[B3LYP-D4/C-PCM with no outer waters] aqueous [Ni(NH3)(OH)(H2O)4]⁺, octahedral, triplet: bond length d(Ni–N_ammonia) = 2.086 Å, Ni–O_OH distance = 1.985 Å, length of the shortest Ni–OH₂ bond = 2.149 Å, greatest nickel–oxygen bond length to an aqua ligand = 2.156 Å